HSE06 predicts that a neutral Pd vacancy (next to 7 Ag, 1 Mg and 4 Pd) in MgPd6Ag5 [C2/m] (36-atom cell) has a density of states within about 0.4 eV of the Fermi level of 0.259 states/eV per atom.
BEEF-vdW gives V substituting for Nb (site 1 of 2) in Nb4B2SnAs [P-6m2] (1 in 16) a density of states within about 0.4 eV of the Fermi level of 0.374 states/eV per atom.